Computed values

Compound; Space group; measured; Theory; Result
CdAg₂SiSe₂S₂; C2; -; HSE06; "calculated minimum direct energy gap 1.84 eV; calculated SOC-corrected band gap 1.68 eV; density 4.98 g cm⁻³; energy above the lowest-energy combination of other phases 33 meV atom⁻¹"
Hg₁₁SrCs₁₂Sb₁₂Se₃₆; Cm; -; HSE06; "calculated minimum direct energy gap 2.02 eV; calculated SOC-corrected band gap 1.90 eV; density 5.37 g cm⁻³; energy above the lowest-energy combination of other phases 49 meV atom⁻¹"
InLuO₃; Ibca; InLuO3 (P63cm): density 8.3 g/cm³; HSE06; "calculated minimum direct energy gap 3.65 eV; calculated SOC-corrected band gap 3.64 eV; density 8.26 g cm⁻³; energy above the lowest-energy combination of other phases 35 meV atom⁻¹"
ZnMgSi₂As₄; I4̄; -; HSEsol; "calculated minimum direct energy gap 1.70 eV; calculated SOC-corrected band gap 1.64 eV; density 4.19 g cm⁻³; energy above the lowest-energy combination of other phases 14 meV atom⁻¹"
La5C2Cl9; P-1; -; HSE06; calculated minimum direct energy gap 2.43 eV
sphalerite-type ZnPo; -; density 7.2 g/cm³ (sphalerite); B3LYP; "calculated minimum direct energy gap 0.40 eV; density 6.75 g cm⁻³"
clinopyroxene MgCaSi₂O₆; -; -; HSE06; calculated minimum direct energy gap 7.03 eV
Sc4Nb3Sb(PO4)8(SO4)4; P1; -; r2SCANh; "calculated minimum direct energy gap 4.00 eV; calculated SOC-corrected band gap 4.00 eV; density 2.94 g cm⁻³; energy above the lowest-energy combination of other phases 32 meV atom⁻¹"